Simulation summary

At the vdW-DF3-opt1 level, Mg<sub>2</sub>Ga<sub>2</sub>Al<sub>3</sub> [C2/m] (remark: doubtful: it includes the strain energy of another functional's geometry) shows a formation energy from the elements of -0.07 eV per atom.
According to DFT (r2SCAN), Co3Pd [Pm-3m] has a formation energy from the elements of 0.02 eV per atom.
At the DFT (r2SCAN) level, Ta2Nb4VN7 [P-6m2] shows a formation energy from the elements of -1.31 eV per atom.
According to DFT (PBEsol), BaSrNiH<sub>4</sub> [Cmcm] has a formation energy from the elements of -0.38 eV per atom.
According to DFT (r2SCAN), Sc3PdGaSn [I4/mmm] has a formation energy from the elements of -0.71 eV per atom.
According to PET-OMat-S (machine-learned potential), Nb<sub>2</sub>Ir<sub>2</sub>In [P4/mbm] has a formation energy from the elements of -0.38 eV per atom.
According to PET-OMAD-S (machine-learned potential), PtAg<sub>5</sub> [C2/m] has a formation energy from the elements of 0.01 eV per atom.
According to DFT (PBEsol), RbSrSb [P4/nmm] has a formation energy from the elements of -0.76 eV per atom.
At the PET-MAD-S 1.6 (machine-learned potential) level, HfMoSi<sub>4</sub> [P4/mmm] shows a formation energy from the elements of -0.39 eV per atom.
At the DFT (LDA) level, IrB<sub>3</sub> [P-6m2] (remark: doubtful: it includes the strain energy of another functional's geometry) shows a formation energy from the elements of -0.02 eV per atom.
According to rev-vdW-DF2, La<sub>2</sub>PdIn<sub>2</sub> [C2/m] has a formation energy from the elements of -0.60 eV per atom.
At the DFT (PBEsol) level, ordered Zr<sub>2</sub>Al<sub>0.25</sub>In<sub>0.75</sub> [Imm2] shows a formation energy from the elements of -0.32 eV per atom.
According to DFT (r2SCAN), Ag<sub>2</sub>GeTe<sub>3</sub> [Cmc2<sub>1</sub>] has a formation energy from the elements of -0.09 eV per atom.
According to MACE-MPA-0 (machine-learned potential), Ce<sub>2</sub>S<sub>3</sub> [Pnma] has a formation energy from the elements of -2.03 eV per atom. Measurements on Ce2S3 (phase not stated) find a formation enthalpy of -298.7 kcal/mol (298 K).
According to r²SCAN+D3(BJ)-ATM, Ba5SrS4O2 [C2/m] has a formation energy from the elements of -2.52 eV per atom.
According to PET-OMat-S (machine-learned potential), Ti<sub>2</sub>Ru<sub>4</sub>Ni<sub>2</sub>AlSi<sub>3</sub> [I4mm] has a formation energy from the elements of -0.62 eV per atom.
According to r²SCAN+rVV10, InGaPAs [Pmm2] (remark: doubtful: it includes the strain energy of another functional's geometry) has a formation energy from the elements of -0.38 eV per atom.
At the PET-OMAD-S (machine-learned potential) level, Y<sub>3</sub>Pd<sub>3</sub>Ag<sub>2</sub> [P6<sub>3</sub>/mcm] shows a formation energy from the elements of -0.61 eV per atom.
At the DFT (PBEsol) level, Mg<sub>2</sub>Zn<sub>3</sub>SSe<sub>4</sub> [P1] shows a formation energy from the elements of -0.90 eV per atom.
At the DFT (LDA) level, V<sub>3</sub>WB<sub>8</sub> [P6/mmm] (remark: doubtful: it includes the strain energy of another functional's geometry) shows a formation energy from the elements of -0.64 eV per atom.
According to SevenNet-0 (machine-learned potential), VRu2Zn [Fm-3m] has a formation energy from the elements of -0.23 eV per atom.
According to r²SCAN+rVV10, ScNbO<sub>4</sub> [C2/m] has a formation energy from the elements of -3.38 eV per atom.
According to optB88-vdW, Mg<sub>2</sub>RuGa [P6<sub>3</sub>/mmc] (remark: doubtful: it includes the strain energy of another functional's geometry) has a formation energy from the elements of -0.19 eV per atom.
According to DFT (r2SCAN), Mg<sub>3</sub>Y<sub>3</sub>PdCu<sub>2</sub> [P-62m] has a formation energy from the elements of -0.37 eV per atom.
According to r²SCAN+rVV10, TaV<sub>2</sub>Rh<sub>3</sub>Ni<sub>6</sub> [C2/m] has a formation energy from the elements of -0.33 eV per atom.
According to hybrid DFT (HSE06), IrPt<sub>3</sub>Sb<sub>8</sub> [R-3] (remark: doubtful: it includes the strain energy of another functional's geometry) has a formation energy from the elements of -0.58 eV per atom.
According to hybrid DFT (HSE06), Y<sub>5</sub>RhPd<sub>4</sub> [P4/mmm] (remark: doubtful: it includes the strain energy of another functional's geometry) has a formation energy from the elements of -1.03 eV per atom.
According to DFT (PBEsol), HfPtAl [P-62m] has a formation energy from the elements of -1.04 eV per atom.
According to DFT (PBEsol), La4Se3SO4 [Cm] has a formation energy from the elements of -2.68 eV per atom.
According to DFT (r2SCAN), Nb<sub>3</sub>VGa<sub>2</sub>C<sub>2</sub> [P3m1] has a formation energy from the elements of -0.61 eV per atom.
At the rVV10 level, a sheet of Sb2CrS6 [C2/m] (1 layer) shows a formation energy from the elements of -0.31 eV per atom.
According to r²SCAN+D3(BJ), La<sub>4</sub>MoSeS<sub>2</sub>Te<sub>8</sub> [Cm] (remark: doubtful: it includes the strain energy of another functional's geometry) has a formation energy from the elements of -1.08 eV per atom.